PBEsol run on CdPb2Te3 (C2/m), on the lattice of CdHg2Te3 (remark: doubtful) finished: DOS near E_F (about ±0.2 eV) = 0.024 states/eV per atom